Simulation summary

zinc-blende GeSi, Si_i, an ordered alloy, charge +1, spin 1/2, about C1 symmetry, nucleus: Ge with 3 Si at 2.37 to 2.44 Å and 1 Ge at 2.49 Å, 3.5 Å from the atom with the most spin by DD-PBE0 on HSE06 geometries (remark: this charge is never the stable one; sensitive to the k-mesh; the isotropic part lacks core polarization) -> isotropic component of the germanium-73 hyperfine tensor -18.0 MHz, uniaxial part (A∥ − A_iso)/2 of the Ge-73 hyperfine tensor -5.79 MHz
diamond-cubic Ge [Fd-3m], vacancy of Ge next to a vacancy of Ge, at the measured lattice, charge -3, spin 1/2, about C1 symmetry, nucleus: Ge with 3 Ge at 2.48 to 2.52 Å, 3.29 Å from the atom with the most spin by DD-PBE0 on HSE06 geometries (remark: probably depends on the cell's size; sensitive to the k-mesh; the isotropic part lacks core polarization) -> isotropic component of the germanium-73 hyperfine tensor -61.8 MHz, uniaxial part (A∥ − A_iso)/2 of the Ge-73 hyperfine tensor -3.04 MHz